Calculated properties

Q: What does HSE06+BSE give for hexagonal F₂Sr in P-62m?
A: The n at 589 nm including e–h interaction is 1.613.
Experimentally, F2Sr (Fm-3m) has a refractive index of 1.43 (single crystal, at 1064 nm).

Task: estimate the G0W0+BSE result for rhombohedral AlGa₂InO₆ in R-3.
Answer: n at 589 nm including e–h interaction 1.954